Formula & Space group & Functional & Mean atomic volume [Å³/atom] \\
\hline
KLiS & P63/mmc, hexagonal & r2SCAN & 23 \\